First-principles data

| Compound | Symmetry | Method | Remark | Result | experiment |
|---|---|---|---|---|---|
| Cu5SiAsS7 | P21, #4 | HSE | - | calculated least direct gap 1.46 eV; calculated band gap with spin-orbit coupling 1.46 eV | - |
| WPt | R-3m, #166 | r²SCAN | - | magnetic moment 0.00 μB/atom | - |
| Y11AgNb3ReO28(01-1) surface | P1, #1 | r²SCAN | may be polar | surface energy 0.90 J/m2 | - |
| X2-Sc2SiO5 | - | HSE | - | calculated least direct gap 6.45 eV; density 3.50 g/cm³; energy above competing phases 15 meV/atom | density 3.49 g/cm³ |
| Ba4Be3SiO6N2 | C2, #5 | r2SCAN+rVV10 | - | density 5.61 g/cm³; energy above competing phases 31 meV/atom; cohesive energy 5.82 eV/atom | - |
| Ag2PbHgTe4 | R-3m, #166 | r2SCAN+rVV10 | - | density 8.66 g/cm³; energy above competing phases 79 meV/atom; cohesive energy 2.64 eV/atom; states at Fermi level 0.60 per eV per atom | - |
| Sr3WO6 | R-3 | a fit to the RPA's screening (on r2SCAN's bands) | - | inverse range of the screening 1.35 Å⁻¹ | - |
| Cu3ScO6 | C2/m, #12 | r2SCAN+U+rVV10 | - | volume 10.9 Å³/atom | - |
| Zr6AuSn2 | P-62m | GGA-PBEsol | - | magnetic moment 0.00 μB/atom | - |
| Sm2MgSiO6 | P21/c, #14 | r²SCAN | - | formation energy -3.43 eV/atom | - |
| Zr6Co5As7 | P3m1, #156 | r²SCAN | - | volume 17.8 Å³/atom | - |
| Zr4Pb3C2 | P-6m2, #187 | r²SCAN | - | density 9.27 g/cm³; energy above competing phases 50 meV/atom; cohesive energy 5.82 eV/atom; states at Fermi level 0.42 per eV per atom | - |